First-principles data

At the DFT (LDA) level, LiBiCl6 (space group P312) shows an isotropic shear modulus μ (Hill approximation) of 7.78 GPa, a Young's modulus E in the Hill approximation of 21.74 GPa, a stiffness matrix element C11 of 47.44 GPa, a stiffness matrix element C12 of 30.07 GPa, a stiffness matrix element C13 of 29.86 GPa and a stiffness matrix element C33 of 43.06 GPa.
At the PET-OMAD-S (machine-learned potential) level, rock-salt yttrium arsenide shows an isotropic shear modulus μ (Hill approximation) of 49.66 GPa, a Young's modulus E in the Hill approximation of 125.1 GPa, a stiffness matrix element C11 of 197.2 GPa, a stiffness matrix element C12 of 31.52 GPa, a stiffness matrix element C44 of 34.79 GPa and a maximum phonon frequency at Γ (simulation cell) of 196.8 cm⁻¹.
According to PET-MAD-S 1.6 (machine-learned potential), InGaB2P4 (space group Amm2) has an isotropic shear modulus μ (Hill approximation) of 67.75 GPa, a Young's modulus E in the Hill approximation of 167.9 GPa, a Hill-averaged Poisson ratio of 0.239, a Vickers hardness HV from an empirical formula of 10.23 GPa, a polycrystalline longitudinal sound velocity of 6.952 km s⁻¹ and a shear sound speed (polycrystalline) of 4.070 km s⁻¹.
At the MACE-MPA-0 (machine-learned potential) level, MnOsSi4 (space group P4/mmm) shows an isotropic shear modulus μ (Hill approximation) of 112.0 GPa, a Young's modulus E in the Hill approximation of 283.2 GPa, a stiffness matrix element C11 of 347.3 GPa, a stiffness matrix element C12 of 111.0 GPa, a stiffness matrix element C13 of 123.7 GPa and a stiffness matrix element C33 of 393.6 GPa.
At the DFT-r2SCAN level, Li2CdTi6C3 (space group Cm) (remark: doubtful) shows an isotropic shear modulus μ (Hill approximation) of 35.02 GPa, a Young's modulus E in the Hill approximation of 92.57 GPa, a maximum phonon frequency at Γ (simulation cell) of 673.4 cm⁻¹, an alloy formation enthalpy from the R3m parent compounds LiTi2C and CdTi2C of -34.83 meV/atom, a Hill-averaged Poisson ratio of 0.322 and a polycrystalline longitudinal sound velocity of 5.661 km s⁻¹.
According to PET-OMat-S (machine-learned potential), LiIn3As2Te2 (space group P-4m2) has an isotropic shear modulus μ (Hill approximation) of 16.09 GPa, a Young's modulus E in the Hill approximation of 41.47 GPa, a stiffness matrix element C11 of 64.25 GPa, a stiffness matrix element C12 of 13.34 GPa, a stiffness matrix element C13 of 23.86 GPa and a stiffness matrix element C33 of 44.99 GPa.
According to DFT-PBEsol, MgY3N (space group Pm-3m) has an isotropic shear modulus μ (Hill approximation) of 50.88 GPa, a Young's modulus E in the Hill approximation of 125.2 GPa, a stiffness matrix element C11 of 137.4 GPa, a stiffness matrix element C12 of 47.13 GPa, a stiffness matrix element C44 of 55.12 GPa and a Hill-averaged Poisson ratio of 0.230.
At the SevenNet-0 (machine-learned potential) level, MnPtCoNi5 (space group P4/mmm) shows an isotropic shear modulus μ (Hill approximation) of 63.68 GPa, a Young's modulus E in the Hill approximation of 173.3 GPa, a stiffness matrix element C11 of 261.9 GPa, a stiffness matrix element C12 of 185.9 GPa, a stiffness matrix element C13 of 180.7 GPa and a stiffness matrix element C33 of 247.1 GPa.
According to PET-OMAD-S (machine-learned potential), NaBeP (space group P-6m2) has an isotropic shear modulus μ (Hill approximation) of 36.43 GPa, a Young's modulus E in the Hill approximation of 88.23 GPa, a stiffness matrix element C11 of 162.8 GPa, a stiffness matrix element C12 of 30.98 GPa, a stiffness matrix element C13 of 7.70 GPa and a stiffness matrix element C33 of 77.11 GPa.
According to MACE-MPA-0 (machine-learned potential), GaAl4As5 (space group I-4m2) has an isotropic shear modulus μ (Hill approximation) of 34.80 GPa, a Young's modulus E in the Hill approximation of 91.28 GPa, a Hill-averaged Poisson ratio of 0.312, a Vickers hardness HV from an empirical formula of 5.254 GPa, a polycrystalline longitudinal sound velocity of 5.701 km s⁻¹ and a shear sound speed (polycrystalline) of 2.983 km s⁻¹.
At the GFN1-xTB (tight binding) level, ordered AlP0.6As0.4 (space group Imm2) shows an isotropic shear modulus μ (Hill approximation) of 34.63 GPa, a Young's modulus E in the Hill approximation of 89.01 GPa, a Hill-averaged Poisson ratio of 0.285, a Vickers hardness HV from an empirical formula of 5.229 GPa, a polycrystalline longitudinal sound velocity of 6.274 km s⁻¹ and a shear sound speed (polycrystalline) of 3.440 km s⁻¹.
According to SevenNet-l3i5 (machine-learned potential), La3ZrO (space group Pm-3m) has an isotropic shear modulus μ (Hill approximation) of 17.69 GPa, a Young's modulus E in the Hill approximation of 48.47 GPa, a stiffness matrix element C11 of 94.06 GPa, a stiffness matrix element C12 of 46.42 GPa, a stiffness matrix element C44 of 14.47 GPa and a Hill-averaged Poisson ratio of 0.370.
At the PET-OMAD-S+D3(BJ) (machine-learned potential) level, TiAuIn (space group F-43m) shows an isotropic shear modulus μ (Hill approximation) of 52.22 GPa, a Young's modulus E in the Hill approximation of 137.8 GPa, a stiffness matrix element C11 of 178.1 GPa, a stiffness matrix element C12 of 101.0 GPa, a stiffness matrix element C44 of 63.98 GPa and a Hill-averaged Poisson ratio of 0.319.
At the MACE-MPA-0+D3(BJ) (machine-learned potential) level, ordered Ca2NCl0.5I0.5 (space group P-6m2) shows an isotropic shear modulus μ (Hill approximation) of 35.47 GPa, a Young's modulus E in the Hill approximation of 88.23 GPa, a stiffness matrix element C11 of 120.5 GPa, a stiffness matrix element C12 of 40.99 GPa, a stiffness matrix element C13 of 24.72 GPa and a stiffness matrix element C33 of 99.74 GPa.
According to PET-OMAD-S (machine-learned potential), NaTlCu2Te2 (space group P-3m1) has an isotropic shear modulus μ (Hill approximation) of 19.66 GPa, a Young's modulus E in the Hill approximation of 50.18 GPa, a stiffness matrix element C11 of 100.3 GPa, a stiffness matrix element C12 of 49.07 GPa, a stiffness matrix element C13 of 13.42 GPa and a stiffness matrix element C33 of 38.76 GPa.
At the MACE-MPA-0 (machine-learned potential) level, ordered In0.8Al0.2As (space group R3m) shows an isotropic shear modulus μ (Hill approximation) of 22.02 GPa, a Young's modulus E in the Hill approximation of 58.23 GPa, a stiffness matrix element C11 of 91.14 GPa, a stiffness matrix element C12 of 39.64 GPa, a stiffness matrix element C13 of 32.81 GPa and a stiffness matrix element C33 of 99.52 GPa.
At the DFT-r2SCAN level, Mg2VO4 (space group C2/m) shows an isotropic shear modulus μ (Hill approximation) of 47.75 GPa, a Young's modulus E in the Hill approximation of 129.5 GPa, a highest spin magnetic moment among all atomic sites of 0.862 μ_B, a Hill-averaged Poisson ratio of 0.355, a polycrystalline longitudinal sound velocity of 7.894 km s⁻¹ and a shear sound speed (polycrystalline) of 3.738 km s⁻¹.
According to MACE-MPA-0 (machine-learned potential), ZrTa2NbSi2 (space group Cm) has an isotropic shear modulus μ (Hill approximation) of 101.1 GPa, a Young's modulus E in the Hill approximation of 259.9 GPa, a Hill-averaged Poisson ratio of 0.286, a polycrystalline longitudinal sound velocity of 5.857 km s⁻¹, a shear sound speed (polycrystalline) of 3.209 km s⁻¹ and a Debye temperature ΘD from the average sound velocity of 414.4 K.
According to bond-order (force field), Cd6Te5Se (space group Cm) has an isotropic shear modulus μ (Hill approximation) of 16.98 GPa, a Young's modulus E in the Hill approximation of 44.49 GPa, a maximum phonon frequency at Γ (simulation cell) of 203.8 cm⁻¹, an alloy formation enthalpy from the R3m parent compounds CdSe and CdTe of 7.931 meV/atom, a Hill-averaged Poisson ratio of 0.310 and a polycrystalline longitudinal sound velocity of 3.248 km s⁻¹.
At the PET-OMAD-S (machine-learned potential) level, Ru3Mo3Al2 (space group R32) shows an isotropic shear modulus μ (Hill approximation) of 96.52 GPa, a Young's modulus E in the Hill approximation of 254.5 GPa, a stiffness matrix element C11 of 349.4 GPa, a stiffness matrix element C12 of 171.0 GPa, a stiffness matrix element C13 of 174.8 GPa and a stiffness matrix element C33 of 360.6 GPa.
According to PET-OMAD-S (machine-learned potential), MgAg2SnSe4 (space group I-42m) has an isotropic shear modulus μ (Hill approximation) of 14.31 GPa, a Young's modulus E in the Hill approximation of 39.16 GPa, a stiffness matrix element C11 of 59.40 GPa, a stiffness matrix element C12 of 44.66 GPa, a stiffness matrix element C13 of 43.79 GPa and a stiffness matrix element C33 of 64.03 GPa.
At the PET-OMat-S+D3(BJ) (machine-learned potential) level, CaMg2NSb (space group P4/mmm) shows an isotropic shear modulus μ (Hill approximation) of 57.42 GPa, a Young's modulus E in the Hill approximation of 137.5 GPa, a stiffness matrix element C11 of 138.0 GPa, a stiffness matrix element C12 of 64.77 GPa, a stiffness matrix element C13 of 29.65 GPa and a stiffness matrix element C33 of 157.4 GPa.
According to PET-OMAD-S (machine-learned potential), cadmium telluride has an isotropic shear modulus μ (Hill approximation) of 13.66 GPa, a Young's modulus E in the Hill approximation of 36.88 GPa, a stiffness matrix element C11 of 51.67 GPa, a stiffness matrix element C12 of 35.43 GPa, a stiffness matrix element C44 of 19.36 GPa and a Hill-averaged Poisson ratio of 0.349. Experiment gives it a shear modulus of 14 GPa (polycrystal, 298 K), a Young's modulus of 37 GPa (zincblende), a C11 of 53.51 GPa (zincblende, 298 K), a C12 of 36.5 GPa (zinc blende), a C44 of 20.2 GPa (300 K) and a Poisson's ratio of 0.41 (zincblende).
According to PET-OMat-S (machine-learned potential), Al3PO7 (space group R3m) has an isotropic shear modulus μ (Hill approximation) of 86.39 GPa, a Young's modulus E in the Hill approximation of 221.7 GPa, a stiffness matrix element C11 of 282.8 GPa, a stiffness matrix element C12 of 109.2 GPa, a stiffness matrix element C13 of 109.5 GPa and a stiffness matrix element C33 of 314.0 GPa.
According to DFT-PBEsol, Hg6SSe4Te (space group P3m1) has an isotropic shear modulus μ (Hill approximation) of 13.70 GPa, a Young's modulus E in the Hill approximation of 37.66 GPa, a stiffness matrix element C11 of 68.88 GPa, a stiffness matrix element C12 of 43.85 GPa, a stiffness matrix element C13 of 35.56 GPa and a stiffness matrix element C33 of 81.74 GPa.
According to PET-OMAD-S (machine-learned potential), NaCl-type lanthanum monoselenide has an isotropic shear modulus μ (Hill approximation) of 18.89 GPa, a Young's modulus E in the Hill approximation of 52.79 GPa, a stiffness matrix element C11 of 181.2 GPa, a stiffness matrix element C12 of 37.69 GPa, a stiffness matrix element C44 of 4.12 GPa and a Hill-averaged Poisson ratio of 0.397.
At the SevenNet-l3i5 (machine-learned potential) level, Ba2In2O5 (space group P4/mmm) shows an isotropic shear modulus μ (Hill approximation) of 25.69 GPa, a Young's modulus E in the Hill approximation of 70.56 GPa, a stiffness matrix element C11 of 141.0 GPa, a stiffness matrix element C12 of 134.6 GPa, a stiffness matrix element C13 of 48.83 GPa and a stiffness matrix element C33 of 121.6 GPa.
According to MACE-MPA-0 (machine-learned potential), ordered Sr0.5Ca0.5AgGa (space group P-3m1) has an isotropic shear modulus μ (Hill approximation) of 19.72 GPa, a Young's modulus E in the Hill approximation of 49.91 GPa, a stiffness matrix element C11 of 80.43 GPa, a stiffness matrix element C12 of 31.48 GPa, a stiffness matrix element C13 of 23.18 GPa and a stiffness matrix element C33 of 34.91 GPa.
At the vdW-DF3-opt1 level, Y3ScP4 (space group Pm-3m) shows an isotropic shear modulus μ (Hill approximation) of 63.48 GPa, a Young's modulus E in the Hill approximation of 155.3 GPa, an alloy formation enthalpy from the Fm-3m parent compounds ScP and YP of 36.77 meV/atom, a Hill-averaged Poisson ratio of 0.223, a polycrystalline longitudinal sound velocity of 6.476 km s⁻¹ and a shear sound speed (polycrystalline) of 3.867 km s⁻¹.
According to rigid-ion Morse (force field), Ba2SrSc4O9 (space group R-3m) has an isotropic shear modulus μ (Hill approximation) of 63.86 GPa, a Young's modulus E in the Hill approximation of 164.5 GPa, a stiffness matrix element C11 of 234.4 GPa, a stiffness matrix element C12 of 87.39 GPa, a stiffness matrix element C13 of 66.55 GPa and a stiffness matrix element C33 of 252.6 GPa.
According to DFT-PBEsol, K2PbSe2 (space group P-3m1) has an isotropic shear modulus μ (Hill approximation) of 9.04 GPa, a Young's modulus E in the Hill approximation of 24.27 GPa, a stiffness matrix element C11 of 43.02 GPa, a stiffness matrix element C12 of 20.18 GPa and a stiffness matrix element C13 of 23.30 GPa.
According to DFT-PBEsol, LaN (space group P63/mmc) has an isotropic shear modulus μ (Hill approximation) of 21.04 GPa, a Young's modulus E in the Hill approximation of 59.32 GPa, a stiffness matrix element C11 of 131.0 GPa, a stiffness matrix element C12 of 123.9 GPa and a stiffness matrix element C13 of 70.89 GPa.